Calculated properties

Calculations on a B atom (in BCl; bonded to Cl, and to 4 Ta of the surface) of reacted BCl3 (split into BCl (on Ta) and 2 × Cl (on Ta)) on pristine tantalum (110) substrate (coverage 0.81 per nm²) with PBEsol ΔSCF on r2SCAN+rVV10 geometries (remark: its lab check passed, but had no case like this; other products may be lower) yield a B 1s core-level binding energy relative to EF (calibrated against one experimental peak) of 188.52 eV.

With PBEsol ΔSCF on r2SCAN+rVV10 geometries, we obtain for a B atom (bonded to 4 H, and to Si of the surface) of intact adsorbed BH3 on Si0.5Ge0.5(100)-(2×1):H with one H per dimer atom (coverage 0.82 per nm²) (remark: its lab check passed, but had no case like this; one random arrangement of the alloy) a B 1s binding energy (referenced to the vacuum level of the adsorbate-free surface, calibrated to one measured line) of 193.13 eV.

Calculations on a B atom (in BClHO; bonded to O and Cl, and to O of the surface) of the adsorbed product of the step O-BCl2* + H2O → O-BCl(OH)* + HCl (earlier: BCl3 binds at O-H and loses Cl as HCl) on amorphous InGaZnO4 with 6.9 OH per nm² (coverage 0.86 per nm²) with r2SCAN ΔSCF on r2SCAN+rVV10 geometries (remark: its lab check passed, but had no case like this; one small patch, and a learned potential made the glass; the surface is metastable, as it has a lower form; the product may have lower forms) yield a B 1s binding energy (referenced to the vacuum level of the adsorbate-free surface, calibrated to one measured line) of 196.81 eV.